DFT results

| compound | space group | case | method | net Bader charge on As in the ground state [e] | Δq_Bader(As) relative to the pristine bulk [e] |
|---|---|---|---|---|---|
| zinc-blende gallium monoarsenide | No. 216 | complex of a carbon dopant on an arsenic site and a vacancy on the arsenic sublattice, charge +2, atom: As with 4 Ga at 2.39 to 2.50 Å, 4.0 Å from the defect | r2SCAN | -0.65 | 0.02 |